Calculated properties

r²SCAN run on Sc3Ge4 (Cmcm, #63) finished: intermediate-to-maximum principal plasma frequency ratio = 0.93, total solar absorptance of a smooth, flat surface = 45 %, luminous transmittance in daylight (10 nm film) = 23 %, Q_LSP (−ε′/ε″) at 633 nm = 0.00, R at 633 nm = 53 %, polarization contrast in reflectance at 633 nm = 9 points
r²SCAN run on RuCu2Zn5 (I4/mmm) finished: intermediate-to-maximum principal plasma frequency ratio = 1, total solar absorptance of a smooth, flat surface = 39 %, luminous transmittance in daylight (200 nm film) = 0.00 %, Q_LSP (−ε′/ε″) at 555 nm = 0.00, R at 555 nm = 48 %, polarization contrast in reflectance at 555 nm = 17 points
r2SCAN+rVV10 run on Ti4MnBi2 (I4/mcm, #140) finished: intermediate-to-maximum principal plasma frequency ratio = 0.43, total solar absorptance of a smooth, flat surface = 47 %, luminous transmittance in daylight (10 nm film) = 20 %, Q_LSP (−ε′/ε″) at 633 nm = 0.00, R at 633 nm = 53 %, polarization contrast in reflectance at 633 nm = 2 points
r²SCAN run on Sr4Rh (Cmce, #64) finished: intermediate-to-maximum principal plasma frequency ratio = 0.96, total solar absorptance of a smooth, flat surface = 41 %, luminous transmittance in daylight (10 nm film) = 50 %, Q_LSP (−ε′/ε″) at 633 nm = 0.63, R at 633 nm = 55 %, polarization contrast in reflectance at 633 nm = 4 points
r²SCAN run on Pr3NiSn7 (Amm2, #38) finished: intermediate-to-maximum principal plasma frequency ratio = 0.89, total solar absorptance of a smooth, flat surface = 37 %, luminous transmittance in daylight (200 nm film) = 0.00 %, Q_LSP (−ε′/ε″) at 555 nm = 0.15, R at 555 nm = 58 %, polarization contrast in reflectance at 555 nm = 4 points
r2SCAN+rVV10 run on Cu2ZnGeTe3Se (Cm, #8) (remark: only rough, in a semimetal) finished: intermediate-to-maximum principal plasma frequency ratio = 0.73
r²SCAN run on NiTa8C4S8 (R-3m, #166) finished: intermediate-to-maximum principal plasma frequency ratio = 1, total solar absorptance of a smooth, flat surface = 52 %, luminous transmittance in daylight (200 nm film) = 1 %, Q_LSP (−ε′/ε″) at 555 nm = 0.00, R at 555 nm = 31 %, polarization contrast in reflectance at 555 nm = 14 points
r²SCAN run on BaPd2Sn (Pnma, #62) finished: intermediate-to-maximum principal plasma frequency ratio = 0.89, total solar absorptance of a smooth, flat surface = 50 %, luminous transmittance in daylight (200 nm film) = 0.00 %, Q_LSP (−ε′/ε″) at 555 nm = 0.07, R at 555 nm = 51 %, polarization contrast in reflectance at 555 nm = 10 points